{"formula": "TiIrO4", "case": "thin (100)-oriented layer, approximately 10 Å in thickness, {110}-oriented in the parent tetragonal frame, selenium in place of the outermost oxygen", "xc": "vdW-DF-C09", "work function [eV]": 5.93}
{"formula": "Ni2TlS2", "sg": "#139", "case": "(101) slab, 3.6 Å thick", "xc": "DFT (PBEsol)", "work function [eV]": 4.65}
{"formula": "AuAg", "sg": "#59", "case": "(010) slab, 8.1 Å thick", "xc": "DFT (PBEsol)", "work function [eV]": 4.65}
{"formula": "ZrNb2", "sg": "#69", "case": "(010) slab, 14.8 Å thick", "xc": "PW91", "work function [eV]": 4.32}
{"formula": "FeSi-type MnSi", "case": "(001) slab, 6.8 Å thick", "xc": "DFT (PBE)", "work function [eV]": 4.27}
{"formula": "ordered PtGe0.5Si0.5", "sg": "#31", "case": "(100) slab, 7.2 Å thick", "xc": "DFT (PBE)", "work function [eV]": 4.78}
{"formula": "TiSnSe4", "sg": "#10", "case": "2D sheet, 1 monolayer", "xc": "PBE+D3(BJ)", "work function [eV]": 5.72}
{"formula": "InSn", "case": "(010) film, about 10 Å thick ({110} on the underlying cubic axes), with Tl for the outermost In", "xc": "PBE+D3", "work function [eV]": 3.74}
{"formula": "RuNi", "sg": "#166", "case": "(10-10) slab, 6.0 Å thick", "xc": "DFT (PBE)", "work function [eV]": 4.78}
{"formula": "MnP-type PdSi", "sg": "Pnma", "case": "(001) surface, 12.2 Å film", "xc": "DFT (PBEsol)", "work function [eV]": 4.62}
{"formula": "CaZnBiF", "sg": "#129", "case": "(100) slab, 6.3 Å thick", "xc": "DFT (PBEsol)", "remark": "doubtful", "work function [eV]": 2.87}
{"formula": "GeSSe", "sg": "#156", "case": "2D sheet, N = 4 layers", "xc": "DFT-LDA", "remark": "doubtful", "work function [eV]": 5.60}